Computed values

Compound	Symmetry	Theory	Vzz at the La nucleus [×10²¹ V/m²]	Lanthanum electric field gradient (EFG) asymmetry parameter	abs(CQ) for La [MHz]	Maximum lanthanum nuclear quadrupole resonance (NQR) frequency [MHz]	Vzz at the Si nucleus [×10²¹ V/m²]	Silicon electric field gradient (EFG) asymmetry parameter
La2Ir2Si2C	C2/m	r²SCAN	7.28	0.20	36.3	7.74	4.01	0.50